r2SCAN+rVV10 gives one lead atom adsorbed on a 1T-phase HfS2 monolayer (remark: this method missed its lab check on metal adatoms; may depend on the cell and k-mesh) an adsorption energy from the free atom (negative if bound) of -1.890 eV.
RPBE gives one adsorbed Zn atom on an Fe(100) substrate (remark: the same calculation in r2SCAN+rVV10 missed its lab check on metal adatoms) an adsorption energy from the free atom (negative if bound) of -0.876 eV.